Within r2SCAN meta-GGA, Sr2WO4S (P2/c) is found to have a volume of 19.5 Å3/atom.
Within r²SCAN+rVV10, Br24 Cd13 (P-3) is found to have a volume of 27.4 Å3/atom.
Hf2 Lu1 Mg1 N1 O5 (P21) was studied in r²SCANh, where its volume equals 11.6 Å3/atom.
Within r²SCAN+U, Fe2 O6 Pb1 Te1 (Cmc21) is found to have a volume of 13.4 Å3/atom.